First-principles data

Li3NdAs2 (P-3m1)
functional: r²SCAN
remark: 4f moments left out
net spin moment: 0.00 μB per atom

rhombohedral Sn$_2$Zn$_2$Sr$_3$N$_6$ (R-3m)
functional: r2SCAN+rVV10
calculated density: 6.57 g cm⁻³
ΔE vs. competing phases: 42 meV/atom
energy of cohesion: 3.95 eV/atom

tetragonal Hf$_3$GeO$_8$ (I-42m)
functional: r²SCAN
calculated density: 9.42 g cm⁻³
ΔE vs. competing phases: 12 meV/atom
energy of cohesion: 7.11 eV/atom

trigonal Ru$_2$P$_2$O$_7$ (P-31m)
functional: HSE06
calculated minimum vertical gap between the valence and conduction bands: 2.17 eV